Computed values

We ran r2SCAN+rVV10 on the ligand transfer O* + PCl3 → O-PCl2* + Cl*, which hands Cl to a top Sn atom (originally bonded to 5 O) on uncovered (110) surface of SnO<sub>2</sub> in the rutile structure (1.29 nm² cell) (remark: sensitive to the slab's thickness) and found that its r(Cl-Sn) at the TS, bond formed is 2.61 Å, its r(P-O) at the TS, bond formed is 2.36 Å, its P-Cl separation at the saddle point (bond broken in the reaction) is 2.37 Å and its ω<sub>imag</sub> at the TS, lower bound on its absolute value is 103 cm^-1.